Simulation summary

crystal & case & method & remark & binding energy (positive if bound) relative to a free H atom (Fermi level at the VBM of Si) [eV] & binding energy (positive if bound) relative to a free H atom (Fermi level at mid-gap of Si) [eV] & binding energy (positive if bound) relative to a free H atom (Fermi level at the CBM of Si) [eV] \\
\hline
Si dangling bond (backed by two O and one Si) with added H near the interface of SiO2 on Si(001) (model 2) & 0.9 angstroms inside the SiO2 (amorphous) from interface 1 & HISS & one site in one model; the defect moves or rebonds away from this site; a lower structure may be missing; the same calculation in HSE06 missed its lab check & 1.85 & 2.55 & 3.25 \\